Crystal  Symmetry  Case  Theory  Tensile surface stress averaged over directions [N/m]
AlPd2Y  No. 194  (10-10) surface, terminated by half a layer of Al over YPd2  r²SCAN  0.8
In3MgSr  No. 119  (001) surface, terminated by half a layer of Sr over In  r²SCAN  0.8
Sc5Ge4  Pnma  (010) surface, ending in Ge over Sc  r²SCAN  1.1
ordered K1.5Na0.5PO3F  No. 164  (0001) surface, terminated by half a layer of K over F  r²SCAN  -0.2
TaS4  No. 15  (11-1) surface, terminated by 3 S over S  r2SCAN+rVV10  0.0
Sn2ZnBa  No. 63  (001) surface, terminated by Sn2ZnBa over Sn2ZnBa  r²SCAN  0.9
CdSb-type ZnAs  -  (010) surface, terminated by Zn over As  r²SCAN  -0.5
ZnPtAsO6  P-31c  (0001) surface, ending in half a plane of Zn over 3 O  r²SCAN  -2.3